DFT results

Mn2VTe4 [C2/m] by r2SCAN meta-GGA -> first-neighbor distance r(Mn–Te) 2.77 Å, first-neighbor distance r(V–Te) 2.77 Å
La8AsTe4S3 [No. 166] by r2SCAN+rVV10 -> B_0 69 GPa
La2FeCuN (lanthanum iron copper nitride) [No. 123] by r2SCAN meta-GGA -> B_0 88 GPa
La-Cu-Au-In compound La3CuAu2In3 [No. 189] by r2SCAN meta-GGA -> enthalpy of formation -0.76 eV/atom
Fr2PaF6 (francium protactinium fluoride) [No. 164] by r2SCAN shifted to the HSE06 gap -> RI at 589 nm (polarization ⊥ c) 1.58, refractive index for 589 nm light polarised parallel to the c-axis 1.56
Ce-Pd-Bi compound Ce3Pd3Bi4 [No. 220] by r2SCAN+rVV10 -> enthalpy of formation -0.89 eV/atom
Y-Mg compound Y7Mg [No. 225] by r2SCAN meta-GGA -> interband contribution to ε_2 at 3 eV 8.6, interband contribution to ε_2 at 5 eV 2.8
Ti2FeRh5B2 [P4/mbm] by r2SCAN meta-GGA -> site-resolved magnetic moment (Ti) -0.29 μB, site-resolved magnetic moment (Fe) 3.35 μB
PdCu4Au [F-43m] by r2SCAN meta-GGA -> electronic DOS at the Fermi energy 0.48 per eV per atom
WO2(TeO3) [No. 9] by r2SCAN meta-GGA -> enthalpy of formation -1.73 eV/atom
La4P3Se [No. 65] by r2SCAN+rVV10 -> first-neighbor distance r(La–P) 2.97 Å, first-neighbor distance r(La–Se) 3.08 Å
Ba4AsPI2 [No. 10] by r2SCAN + spin-orbit coupling -> r2SCAN+SOC band gap 1.40 eV
Ni6Ge2Sb [P-62m] by r2SCAN meta-GGA -> average atomic basin volume of nickel from Bader analysis 11.6 Å3, average atomic basin volume of germanium from Bader analysis 13.6 Å3, average atomic basin volume of antimony from Bader analysis 16.6 Å3
RbLaTe4 (rubidium lanthanum telluride) [No. 125] by r2SCAN+rVV10 -> in-plane (ab) hole effective mass 0.33 m_e, hole effective mass along c 34 m_e
LiMnHfS4 [Imma] by r2SCAN meta-GGA -> energy above the convex hull 26 meV per atom, energy of cohesion 4.72 eV/atom, density ρ 4.36 g cm⁻³, formation energy E_f calculated with spin–orbit coupling (SOC) -1.433 eV/atom
RbMn4(PO4)3 [No. 58] by r2SCAN+U -> electron effective mass along a 0.50 m_e, electron m* (∥ c) 0.52 m_e, effective mass of electrons along the crystallographic b axis 0.59 m_e
BaCuSb (barium copper antimonide) [No. 194] by r2SCAN+rVV10 -> interband contribution to ε_2 at 0.5 eV 0.06, interband contribution to ε_2 at 0.75 eV 0.04, interband contribution to ε_2 at 1 eV 0.28, interband contribution to ε_2 at 1.25 eV 2.4, interband contribution to ε_2 at 1.5 eV 5.4, interband contribution to ε_2 at 2 eV 21
LiAu(IO3)4 [No. 2] by r2SCAN+rVV10 shifted to the HSE06 gap -> zero-frequency electronic refractive index 2.12, electronic part of the relative permittivity (ε_el) 4.48, index of refraction at 589 nm 2.20, double refraction at long wavelengths 0.221, Δn(589 nm) 0.260, V_d 18
Zr4C2SbSe [No. 187] by r2SCAN meta-GGA -> bulk resistivity times mean free path along the axis where the product is largest 61.2 ×10⁻¹⁶ Ω m²
Mn-Ir-Zn compound MnIrZn4 [No. 63] by r2SCAN meta-GGA -> calculated E_g^SOC 0.00 eV
NaIn(CO3)2 [No. 148] by r2SCAN meta-GGA -> energy above the convex hull 0.0 meV per atom, energy of cohesion 5.31 eV/atom, density ρ 3.83 g cm⁻³
LaSiP [No. 63] by r2SCAN meta-GGA -> first-neighbor distance r(Si–P) 2.18 Å, first-neighbor distance r(La–P) 3.05 Å
NaDy(SO4)2·H2O [No. 152] by HSE06 hybrid DFT (remark: 4f levels left out) -> calculated minimum vertical gap between the valence and conduction bands 7.87 eV
AgNi2Se3 (silver nickel selenide) [No. 164] by r2SCAN meta-GGA -> ε′(633 nm) 1.7, optical dielectric constant (imaginary part, 633 nm) 22